Computed values

Cd7ZnSeTe7 [R3m], biaxial ε∥ = +1%, (0001) plane
functional: PBEsol
theoretical lowest direct bandgap: 0.384 eV

CsTlIn2Cl4 [P2/m]
functional: LDA
theoretical lowest direct bandgap: 2.064 eV

Ni3ZnO7 [R-3], -1% biaxial strain in the (0001) plane
functional: HSE06
theoretical lowest direct bandgap: 2.704 eV
strain energy per atom: 2.619 meV per atom
mean in-plane normal stress in the tension-positive convention: -4.009 GPa

Sr4Te3S [Pm-3m], +2% uniaxial strain along [001]
functional: PBEsol+D3(BJ)
theoretical lowest direct bandgap: 1.760 eV

BaMg2Hg3O6 [C2/m]
functional: GW (G0W0 from PBE)
theoretical lowest direct bandgap: 3.296 eV

C11H17NO3 [P1]
functional: rVV10
theoretical lowest direct bandgap: 4.233 eV

CsLiTeBr4Cl2 [C2]
functional: sX-LDA
theoretical lowest direct bandgap: 3.178 eV

C8H6N2O2S4 [P-1], 1.5 GPa
functional: r2SCAN-L
theoretical lowest direct bandgap: 1.210 eV

okayamalite (Ca2B2SiO7), ε_[100] = -2%, uniaxial
functional: PBE0
theoretical lowest direct bandgap: 8.638 eV

MgGeTeO6 [P312]
functional: r2SCAN-L
theoretical lowest direct bandgap: 3.005 eV

SrPbH2O2ClBr [P3m1], +1.6% uniaxial strain along [11-20], other dimensions held
functional: PBEsol
theoretical lowest direct bandgap: 3.575 eV

Rb2LaReN4 [I-4], 0.5 GPa
functional: HSE06
theoretical lowest direct bandgap: 2.957 eV